Computed values

compound & symmetry & theory & ⟨d$_{NN}$⟩ (As site, 6-fold coordination) [Å] \\
\hline
Li$_5$AsO$_5$ & C2/m & DFT-HSE06 & 1.852 \\
In$_5$Ga$_3$As$_8$ & C2/m & DFT-r2SCAN & 2.780 \\
Sn$_3$As$_2$Se$_3$Te$_3$ & C2/m & DFT-r2SCAN & 2.906 \\
As$_2$STe$_2$ & P2/m & r2SCAN+D3(BJ) & 2.812 \\
Y$_6$CAs$_2$S$_3$ & C2/m & DFT-r2SCAN & 2.816 \\